Calculated properties

* interstitial H in amorphous In-Ga-Sn oxide (In:Ga:Sn = 4:1:1): HSE06 hybrid DFT (remark: a learned potential made the glass; the activation energy is too high, to judge by measurements on In-Ga-Zn oxides) sample-to-sample standard deviation of the long-range migration barrier out of the deepest site, charge state +1 0.13 eV
* Ge–O bond cleavage in Ge(OGeH3)2(OH)-OGeH3 (a cluster model of GeO2) by HCl in aqueous solution, explicit solvation by 3 extra waters, 1 molar etchant in preassociated form, associative channel: r2SCAN-D4/SMD//B3LYP-D4 (remark: this method missed its lab check; the change with temperature is unreliable) common logarithm of the transition-state theory (TST) rate per bond per second with 1 molar pre-associated etchant at 80 °C 6.7